Simulation summary

YbB2 (ytterbium diboride) (P6/mmm) | DFT (r2SCAN) | E_f -0.49 eV per atom